Calculated properties

K₄Au₂PBi in No. 38, uniaxially strained by +1% along [100] by LAK (remark: doubtful) => harmonic mean of the directional hole effective masses 1.252 m0
rhombohedral bismuth ferrite in No. 161, +1.8% [1-100]/[11-20] shear strain by r²SCAN+rVV10 (remark: doubtful) => harmonic mean of the directional hole effective masses 3.394 m0
ZnMgCd₆S₆Se₂ in No. 42, (010) plane strained biaxially by +1.2% by DFT-PBEsol => harmonic mean of the directional hole effective masses 0.303 m0, strain energy 1.795 meV/atom, mean biaxial stress (tension positive) 1.088 GPa
ruthenium tetroxide in No. 15, at 2 GPa by TASK (remark: doubtful) => harmonic mean of the directional hole effective masses 4.699 m0
ZrSO in No. 62 by rVV10 => harmonic mean of the directional hole effective masses 0.825 m0, Voigt–Reuss–Hill shear modulus 43.71 GPa, Hill-averaged Young's modulus 115.1 GPa, ν_H 0.316
Sc₄SrPbO₈ in No. 162 by DFT (LDA) (remark: doubtful) => harmonic mean of the directional hole effective masses 3.197 m0
bismuth antimonate in No. 141, constrained to the BiVO₄ lattice by LAK => harmonic mean of the directional hole effective masses 0.774 m0
C₈H₁₄O₄ in No. 1 by rVV10 (remark: doubtful) => harmonic mean of the directional hole effective masses 4.894 m0
BiCs₃As₆Se₁₂ in No. 147 by MS1 => harmonic mean of the directional hole effective masses 2.196 m0
CdBe2HgS4 in I-42m by DFT-PBEsol => harmonic mean of the directional hole effective masses 0.369 m0
Cs2SnBrCl3I2 in Amm2 by EV93 (remark: doubtful) => harmonic mean of the directional hole effective masses 1.089 m0
C₆H₇N₃O₃ in No. 14, (001) plane strained biaxially by +1.6% by DFT-r2SCAN => harmonic mean of the directional hole effective masses 5.450 m0
C₁₀H₆S₂ in No. 2 by r²SCAN+D3(BJ) (remark: doubtful) => harmonic mean of the directional hole effective masses 2.804 m0
InHgBr₄ in No. 2, constrained to the HgGaBr₄ lattice by DFT (LDA) => harmonic mean of the directional hole effective masses 1.157 m0
AgRaSF in No. 129, uniaxially strained by +3% along [001], zero transverse strain by mBJ => harmonic mean of the directional hole effective masses 1.258 m0
Cs6TeSO8F2 in F-43m, -3% biaxial strain in the (111) plane by DFT-PBEsol (remark: doubtful) => harmonic mean of the directional hole effective masses 3.004 m0
Cd₆S₂SeTe₃ in No. 8, (001) plane strained biaxially by -1% by DFT-r2SCAN => harmonic mean of the directional hole effective masses 0.235 m0, strain energy 1.180 meV/atom, mean biaxial stress (tension positive) -0.539 GPa
HIrS2 in Pmn21 by optB88-vdW => harmonic mean of the directional hole effective masses 0.273 m0
Mg8SSe7 in P3m1, -4.5% biaxial strain in the (0001) plane, other dimensions held by DFT-r2SCAN => harmonic mean of the directional hole effective masses 0.777 m0, strain energy 42.75 meV/atom, mean biaxial stress (tension positive) -6.417 GPa
wurtzite gallium phosphide by SCAN+rVV10 => harmonic mean of the directional hole effective masses 0.274 m0; vs experiment: GaP (F-43m): hole mass 0.6 m_e (weighted average)
Al₆Te₂Se₃S in No. 156, +2% biaxial (0001) strain at constant perpendicular cell length by r²SCAN+D3(BJ) => harmonic mean of the directional hole effective masses 0.536 m0, strain energy 7.404 meV/atom, mean biaxial stress (tension positive) 2.197 GPa
Al₂YLaO₆ in No. 164 by WC => harmonic mean of the directional hole effective masses 1.679 m0
Cr₂SrKRbO₈ in No. 160, (0001) plane strained biaxially by +1.5% by r²SCAN+rVV10 (remark: doubtful) => harmonic mean of the directional hole effective masses 2.841 m0
Mg3N2 in P-3m1, +3% biaxial strain in the (11-20) plane, other dimensions held by DFT-PBEsol => harmonic mean of the directional hole effective masses 0.340 m0, strain energy 14.24 meV/atom, mean biaxial stress (tension positive) 6.653 GPa